Simulation summary

We ran r2SCANh on Cu₁₆CdGa₁₅Se₁₆S₁₅I [P1] and found that its E_form is -0.66 eV/atom.
When the (0001) facet of Sb₂TeSe₂ [R3̄m] is calculated with r2SCAN+rVV10, the ionization energy is 5.42 eV.
We ran DFT-r2SCAN on Cu29O16 [R-3m] and found that its ρ_calc is 5.89 g/cc, its energy relative to competing phases is 75 meV per atom, its E_coh per atom is 3.99 eV/atom and its electronic density of states at the Fermi level N(EF) is 0.55 per eV per atom.
When BaTa18Mo16As4 [P4/mmm] is calculated with r2SCAN+rVV10, the mean atomic volume is 17.7 Å3/atom.
We ran r2SCAN+rVV10 on Cs₃Ba₂Ca₈Ge₄As₂ [I4/mmm] (remark: the magnetic order is undecided) and found that its maximum on-site magnetic moment is 0.14 Bohr magnetons, its magnetization is 0.01 T and its magnitude of the spin polarization at the Fermi level is 31 %.
When the (210) facet of Lu₂FeIr₅B₂ [P4/mbm] is calculated with DFT-r2SCAN, the surface energy is 2.53 J/m^2.
We ran G0W0 with spin-orbit coupling on BeIn₂SiO₆ [C2] and found that its calculated Eg is 4.63 eV.
When the (011̄2) facet of AgAlF₆ [R3̄] is calculated with HSE06, as a correction to r2SCAN, the ionisation energy calculated with HSE06 is 11.00 eV and the EA (HSE06) is 8.12 eV.
We ran DFT-HSE06 on MgNiIr5CdB2 [P2/m] and found that its magnetic moment is 0.04 μ_B/atom.
When ordered In₀.₂₅Ga₀.₇₅Te [R3m] is calculated with DD-r2SCANH with spin-orbit coupling, the DD-r2SCANH minimum direct gap minus fundamental gap is 0.08 eV.
When Tb3Al2 [P42/mnm] is calculated with DFT-r2SCAN, the ρ_calc is 6.77 g/cc, the energy relative to competing phases is 18 meV per atom and the electronic density of states at the Fermi level N(EF) is 0.71 per eV per atom. Experimentally, Tb3Al2 (phase not stated) has a density of 6.833 g/cm³ (X-ray density).
We ran DFT-r2SCAN on ZrW₂O₆ [P2₁/c] and found that its mean atomic volume is 11.7 Å3/atom.
When TiPt5Si [P4/mmm] is calculated with DFT-r2SCAN, the E_form is -0.74 eV/atom.
When CaCdMn₁₁Al₇Si₁₁O₄₄(AsO₄) [P1] is calculated with r2SCAN+U (remark: the magnetic order is undecided), the magnetic moment is 0.06 μ_B/atom.
We ran the study of a defect (r2SCAN, against HSE06's band edges) on the O vacancy (VO) in La₅Sm₃O₁₂ [P3m1] and found that its energy to form one oxygen vacancy in the most reducing (O-poor) limit, with the Fermi level at the centre of the band gap is -2.24 eV.
When Sr₆Cd₂As₂S₅ [R3̄m] is calculated with r2SCAN+rVV10, the ρ_calc is 4.40 g/cc, the energy relative to competing phases is 10 meV per atom and the E_coh per atom is 4.30 eV/atom.